{"compound": "SnZnPAs", "space_group": "I212121", "system": "+1% biaxial strain parallel to (001)", "method": "GGA-PBE", "distance from As to its farthest first-shell neighbor [Å]": 2.643, "ε⊥ (normal to the (001) plane) [%]": -0.946}
{"compound": "laffittite (HgAgAsS3)", "system": "-1% biaxial strain parallel to (001)", "method": "GGA-PBE", "distance from As to its farthest first-shell neighbor [Å]": 2.324, "ε⊥ (normal to the (001) plane) [%]": 0.920}
{"compound": "AlInAsP", "space_group": "Pmm2", "system": "-1% biaxial strain parallel to (001)", "method": "GGA-PBEsol", "distance from As to its farthest first-shell neighbor [Å]": 2.590, "ε⊥ (normal to the (001) plane) [%]": 1.093}
{"compound": "Al4P3As", "space_group": "Amm2", "system": "-3.6% biaxial strain parallel to (001)", "method": "DFT-LDA", "distance from As to its farthest first-shell neighbor [Å]": 2.392, "ε⊥ (normal to the (001) plane) [%]": 3.575}
{"compound": "CdBaAs2O7", "space_group": "P-1", "system": "+1.5% biaxial strain parallel to (001)", "method": "GGA-PBEsol", "distance from As to its farthest first-shell neighbor [Å]": 1.792, "ε⊥ (normal to the (001) plane) [%]": -1.283}
{"compound": "In6P5As", "space_group": "Cm", "system": "[001] axis strained uniaxially by +2%", "method": "GGA-PBEsol", "distance from As to its farthest first-shell neighbor [Å]": 2.629, "average Poisson strain [%]": -0.553}
{"compound": "RhCoAs (rhodium cobalt arsenide)", "space_group": "Pnma", "method": "GGA-PBE", "distance from As to its farthest first-shell neighbor [Å]": 2.664}
{"compound": "Ga8P5As3", "space_group": "Pm", "system": "+1% biaxial strain in the (100) plane", "method": "GGA-PBE", "distance from As to its farthest first-shell neighbor [Å]": 2.496, "ε⊥ (normal to the (100) plane) [%]": -0.495}